Simulation summary

Within LDA, the CoNiAs (110) surface [F4̄3m, #216] (5.7 Å film) is found to have a work function of 4.88 eV.
Within mBEEF, UPd₂S₄ [C2/c, #15] is found to have a largest spin moment on one atom of 2.073 μB.